First-principles data

Task: estimate the r2SCAN result for MnRb2Cl6 in Fm-3m, no. 225.
Answer: free path beyond which half of the heat is carried at 300 K by the Boltzmann equation in r2SCAN 9.1 nm and share of the heat-carrying phonons' scattering that is by four-phonon collisions at 300 K by the Boltzmann equation in r2SCAN 34.2 %

Task: estimate the r2SCAN result for IrSc2O6 in P4_2/mnm, no. 136.
Answer: free path beyond which half of the heat is carried at 300 K by the Boltzmann equation in r2SCAN 66.0 nm and share of the heat-carrying phonons' scattering that is by four-phonon collisions at 300 K by the Boltzmann equation in r2SCAN 4.1 %